Simulation summary

We ran DFT-r2SCAN on orthorhombic Sc5As4Se in Immm and found that its V/N is 20.6 Å^3/atom.

When rhombohedral MgSc2SiSe6 in R-3 is calculated with SevenNet-l3i5 (machine-learned potential), the V/N is 23.0 Å^3/atom.

When tetragonal ordered InAs0.5P0.5 in P4/mmm is calculated with GFN1-xTB (tight binding), the V/N is 19.7 Å^3/atom.

We ran HSEsol on MgRhSi2 in P21/m and found that its V/N is 15.7 Å^3/atom.